Calculated properties

According to GGA-PBEsol, a lone Ru adatom on an Al-doped Ru(0001) surface (1/4 of top-layer sites substituted) (remark: functionals disagree on its spin; the added element's arrangement is assumed) has a minimum adatom–Ru distance at the TS of the lowest-barrier hop of 2.25 Å, a zTS − z_top(clean) for the lowest-barrier hop of 1.57 Å, a Bader charge at the saddle point for the most favorable hop of -0.51 e and an absolute Hirshfeld spin moment of the adatom at the saddle point of the easiest hop of 0.00 Bohr magnetons.